DFT results

monoclinic Cu1 S1 Sb1 Te1 in C2/m, #12 was studied in rev-vdW-DF2 (remark: doubtful: the gap is so narrow that the bands may be inverted), where its hole mass (harmonic mean over directions) equals 0.133 m_e.

Within DFT (PBEsol), the (0001) surface of TaNb2Co9 in R-3m (12.3 Å film) is found to have a net magnetic moment of 0.47 μB/atom.

Within HSEsol, the (010) surface of Ga3NPAs in Imm2 (7.4 Å film) is found to have an electron affinity of 4.35 eV.

Within WC, a Co-for-Pd substitution in cubic Al2 Cu1 Pd1 in Fm-3m, #225 (1 in 8) (remark: doubtful: it includes the strain energy of another functional's geometry) is found to have a substitution energy of 0.64 eV.

Within r²SCAN+D3(BJ), the (001) surface of MgZnS2 in Pnma (13.7 Å film) is found to have a calculated band gap of 2.87 eV.

Within BLYP, the (110) surface of tetragonal Au1 Hf1 Pd2 in P4/mmm, #123 (12.1 Å film) (remark: doubtful: it includes the strain energy of another functional's geometry) is found to have a surface energy of 0.74 J/m2.

A W-for-Mo substitution in cubic Al12 Mo1 in Im-3, #204 (1 in 4) was studied in r²SCAN+SOC, where its substitution energy equals 0.60 eV.

Within rev-vdW-DF2, the (010) surface of monoclinic iridium diphosphide in P21/c, #14 (5.8 Å film) (remark: doubtful: it includes the strain energy of another functional's geometry) is found to have a surface energy of 1.91 J/m2.

A neutral W-on-Ru antisite in W2Ru3Ir3 in P-6m2 (24-atom cell) was studied in r²SCAN+SOC, where its density of states within about 0.4 eV of the Fermi level equals 0.592 states/eV per atom.

Within rev-vdW-DF2, monoclinic Nb1 Se4 W1 in Cm, #8 is found to have a density of states within about 0.4 eV of the Fermi level of 0.429 states/eV per atom.

Within BEEF-vdW, the neutral Cd vacancy (site 3 of 3) in triclinic B2 Cd3 O6 in P-1, #2 (44-atom cell) (remark: doubtful: the moment doesn't fit the electron count, so bands are partly filled on this k-mesh) is found to have a net spin moment of the cell of 0.972 μB and a largest spin moment on one atom of 0.120 μB.

Within r2SCAN meta-GGA, a neutral Cu vacancy in ScCu4P2 in P42/mnm (28-atom cell) is found to have a density of states within about 0.4 eV of the Fermi level of 0.264 states/eV per atom.